First-principles data

Formula & Case & Method & Remark & E$_{B}$(Zn 2p3/2) − E$_{B}$(substrate Zn 2p3/2) [eV] & Initial-state term of ΔE$_{B}$(Zn 2p3/2) relative to the substrate line [eV] & Final-state term of ΔE$_{B}$(Zn 2p3/2) relative to the substrate peak [eV] \\
\hline
fluorinated wurtzite ZnO(10-10), with 11.9 F per nm² & surface Zn atom (bonded to 3 O, and to F of the adsorbate; 2.6 Å below the adsorbate-free surface's top heavy atom) beside reacted HF (split into F (on Zn) and H (on O)), coverage 0.75 per nm² & r2SCAN ΔSCF on r2SCAN+rVV10 geometries & its lab check passed, but had no case like this; the surface is metastable, as it has a lower form; other products may be lower & 0.09 & -0.19 & 0.28 \\